Calculated properties

[TPSSh] C20H10N4S2 (P-1): calculated smallest direct gap = 1.371 eV